First-principles data

Q: What does DFT-PBEsol give for InGaAlP3 (space group Imm2)?
A: The crystal density is 3.861 g/cc, the average distance from each atom to its closest neighbor is 2.396 angstrom, the unit cell dimension a is 3.945 angstrom, the cell parameter along the b axis is 3.953 angstrom, the lattice constant c is 16.80 angstrom and the average nearest-neighbor distance at the 4-coordinate P site is 2.422 angstrom.

Task: estimate the DFT-PBE result for Hf₃NbO₈ (space group No. 38) (biaxial ε_∥ = +2.25%, (001) plane).
Answer: V/N 11.7 A^3/atom